Computed values

- the reaction BN(CH3)2* → N(CH3)2* + B* on Mo(110): RPBE//rev-vdW-DF2 (remark: not checked against measurements) reaction energy (each species adsorbed separately) 0.63 eV
- clean Ru(10-10) surface, reaction MoO2Cl2 → MoOCl2* + O*, lateral cell area: 0.92 nm²: optB88-vdW//r2SCAN+rVV10 (remark: not checked against measurements; its electronic state is in doubt; r2SCAN+rVV10's magnetism here may be an artefact) reaction energy (from the separated reactants to the adsorbed products, with the surface annealed) -3.83 eV